monoclinic HfO2, Sc–Sc complex (Sc_Hf–Sc_Hf), charge -1, spin 1/2, about C1 symmetry, nucleus: O with 2 Hf at 2.01 to 2.03 Å and 1 Sc at 2.15 Å, 2.77 Å from the atom with the most spin by r2SCAN on HSE06 geometries (remark: this charge is never the stable one; in a test radical the isotropic part was over 25% off the all-electron value) -> isotropic ¹⁷O hyperfine coupling a -4.74 MHz, axial ¹⁷O hyperfine coupling b (A∥ = a + 2b) -5.82 MHz
α-Al2O3 [R-3c], interstitial Ag, charge 0, spin 1/2, about C3 symmetry, nucleus: O with 4 Al at 1.80 to 2.00 Å, 4.42 Å from the atom with the most spin, mean of 3 alike by PBEsol on HSE06 geometries (remark: this charge is never the stable one) -> isotropic ¹⁷O hyperfine coupling a -14.3 MHz, axial ¹⁷O hyperfine coupling b (A∥ = a + 2b) -0.70 MHz, quadrupole coupling eQVzz/h of ¹⁷O -2.18 MHz, net spin on the atom (in its Voronoi cell) 0.006 electrons
quartz (SiO2) [No. 154], Os atom occupying a Si lattice site (Os_Si), charge -1, spin 3/2, about C2 symmetry, nucleus: O with 2 Si at 1.61 Å, 4.44 Å from the atom with the most spin, mean of 2 alike by PBEsol on HSE06 geometries -> isotropic ¹⁷O hyperfine coupling a -0.40 MHz, axial ¹⁷O hyperfine coupling b (A∥ = a + 2b) -0.16 MHz, quadrupole coupling eQVzz/h of ¹⁷O -5.21 MHz, net spin on the atom (in its Voronoi cell) 0.002 electrons
MgO [Fm-3m], Na on Mg's site, charge 0, spin 1/2, about Cs symmetry, nucleus: O with 5 Mg at 2.13 to 2.17 Å and 1 Na at 2.23 Å, with the most spin by r2SCAN on HSE06 geometries (remark: HSE06, which gave the structure, may spread the hole too far; its structure isn't quite that of the measured centre; in a test radical the isotropic part was over 25% off the all-electron value) -> isotropic ¹⁷O hyperfine coupling a -34.1 MHz, axial ¹⁷O hyperfine coupling b (A∥ = a + 2b) -47.2 MHz